First-principles data

| Formula | Space group | System | Theory | Remark | Result |
|---|---|---|---|---|---|
| Li$_{2}$Mg$_{4}$Ni$_{2}$Ag | Cm | - | HSE | - | computed band gap 0.0 eV |
| Y6RhTe2 | P31m | neutral Y-on-Te antisite, 27-atom cell, from the pure elements | r²SCAN | - | defect formation energy 4.0 eV |
| Hf$_{2}$RuGe$_{2}$ | P4/mbm | neutral Ru monovacancy, vs. pure elements, 30 atoms/cell | r2SCAN+SOC | doubtful: it includes the strain energy of another functional's geometry | defect formation energy 2.3 eV |
| BiF$_{2}$Cl(001) surface | Cmcm | 7.2 Å thick film | HSE | - | mean distance to the nearest neighbour 2.374 Å; distance between the film's outermost nuclei 6.188 Å; shortest distance between two atoms 2.304 Å |